DFT results

SiGe<sub>7</sub> (space group P-43m) by PBE => alloy formation energy referenced to the Fd-3m phases of silicon and germanium 13.95 meV per atom
Si3Ge (space group P-4m2) by WC (remark: doubtful: it includes the strain energy of another functional's geometry) => alloy formation energy referenced to the Fd-3m phases of silicon and germanium 9.372 meV per atom
zincblende SiGe (space group F-43m) by r2SCAN+rVV10 (remark: doubtful: it includes the strain energy of another functional's geometry) => alloy formation energy referenced to the Fd-3m phases of silicon and germanium 14.13 meV per atom
Si<sub>5</sub>Ge<sub>3</sub> (space group P-43m) by PBEsol (remark: doubtful) => alloy formation energy referenced to the Fd-3m phases of silicon and germanium 11.97 meV per atom